We ran r²SCAN+rVV10 on germanium-arsenic-selenium-sulfur glass (14 at.% Ge, 7 at.% As, 23 at.% Se and 56 at.% S) (remark: a learned potential made the glass) and found that its mass density (ρ) is 2.969 g/cm³, its Young's modulus of elasticity is 10.5 GPa, its average coordination number is 2.35, its avg. bond length is 2.243 Å and its formation energy is -0.0811 eV atom⁻¹.

When Si23.9B8.1Al3.2O64.8 glass is calculated with r²SCAN+rVV10 (remark: a learned potential made the glass), the mass density (ρ) is 2.179 g/cm³, the Young's modulus of elasticity is 58.2 GPa, the average cation coordination is 3.79, the avg. bond length is 1.585 Å and the formation energy is -2.88 eV atom⁻¹.

We ran r²SCAN+rVV10 on amorphous Zn66In24Al10 oxide (remark: a learned potential made the glass) and found that its mass density (ρ) is 5.691 g/cm³, its Young's modulus of elasticity is 100 GPa, its average cation coordination is 4.50, its avg. bond length is 2.019 Å and its formation energy is -1.78 eV atom⁻¹.

We ran DFT-r2SCAN on glassy nickel-boron (65 at.% Ni and 35 at.% B) (remark: a learned potential made the glass) and found that its mass density (ρ) is 7.849 g/cm³, its average coordination number is 11.5, its avg. bond length is 2.304 Å and its formation energy is -0.170 eV atom⁻¹.